Cu [Fm3̄m], Mg_Cu–P_Cu defect pair, cell with 108 lattice sites, actual separation 3.58 Å, nominal site separation 3.57 Å, 4 mutual host neighbours
functional: r2SCAN
d_min(P-Cu): 2.51 Å
off-center displacement of P: 0.02 Å